According to r2SCAN+D3(BJ), a 2D sheet of Ta2BSe2 in R-3m, no. 166 (number of layers: 1) has a density of states within about 0.2 eV of the Fermi level of 0.310 states/eV per atom.

According to PBEsol, Ni3Sb in I4/mmm, no. 139 has a density of states within about 0.2 eV of the Fermi level of 0.533 states/eV per atom, a shear modulus (Hill average) of 80.56 GPa, a Young's modulus (Hill average) of 211.9 GPa, an elastic constant C11 of 282.9 GPa, an elastic constant C12 of 153.2 GPa and an elastic constant C13 of 143.7 GPa.

According to PBEsol, a (0 0 1) slab of cubic chromium(III) nitride (6.1 Å slab) (remark: not the ground state) has a density of states within about 0.2 eV of the Fermi level of 0.768 states/eV per atom, a spin polarisation near the Fermi level of 39.75 %, a largest spin moment on one atom of 1.964 μB, a magnetocrystalline anisotropy (positive for an easy axis) of 0.012 meV/atom, a magnetocrystalline anisotropy per area of the film (positive for an easy axis) of 0.139 mJ/m² and an orbital moment of the most magnetic element of -0.028 μB.

According to PBEsol, a (1 1 0) slab of Ni4PtFe4Mn in P4mm, no. 99 (5.4 Å slab) has a density of states within about 0.2 eV of the Fermi level of 0.962 states/eV per atom, a spin polarisation near the Fermi level of -52.70 % and a largest spin moment on one atom of 3.946 μB.

At the HSE06 level, SrAuBi2 in P4/nmm shows a density of states within about 0.2 eV of the Fermi level of 0.444 states/eV per atom.

At the HSE06 level, Mo3Nb2Ti in Cmm2, no. 35 shows a density of states within about 0.2 eV of the Fermi level of 0.788 states/eV per atom.

At the PBEsol level, GaAu2Sr in P63/mmc, no. 194 shows a density of states within about 0.2 eV of the Fermi level of 0.468 states/eV per atom, a shear modulus (Hill average) of 26.00 GPa, a Young's modulus (Hill average) of 68.12 GPa, an elastic constant C11 of 122.5 GPa, an elastic constant C12 of 67.13 GPa and an elastic constant C13 of 36.22 GPa.

At the HSE06 level, a (11-20) slab of SnNiMn in P63/mmc, no. 194 (4.3 Å slab) shows a density of states within about 0.2 eV of the Fermi level of 0.236 states/eV per atom, a spin polarisation near the Fermi level of 31.27 % and a largest spin moment on one atom of 4.293 μB.